Calculated properties

* theta-Al2O3 (space group C2/m), Ga on Al's site next to a vacancy of Al, charge -2, spin 1/2, on the Al site with 4 O at a mean 1.77 Å and the Al site with 4 O at a mean 1.77 Å, about C1 symmetry, nucleus: Al with 6 O at 1.84 to 2.05 Å, 1.89 Å from the atom with the most spin: HSE06 (remark: the isotropic part lacks core polarization) smallest-magnitude principal component of A(²⁷Al) -22.4 MHz, intermediate-magnitude principal component of A(²⁷Al) -25.8 MHz, largest-magnitude principal value of the ²⁷Al hyperfine tensor -26.1 MHz
* wurtzite AlN (space group P63mc), Hf on Al's site next to a vacancy of N, charge -1, spin 1/2, about C1 symmetry, nucleus: Al with 3 N at 1.93 to 1.96 Å, 2.84 Å from the atom with the most spin: HSE06 (remark: the isotropic part lacks core polarization) smallest-magnitude principal component of A(²⁷Al) 173 MHz, intermediate-magnitude principal component of A(²⁷Al) 179 MHz, largest-magnitude principal value of the ²⁷Al hyperfine tensor 219 MHz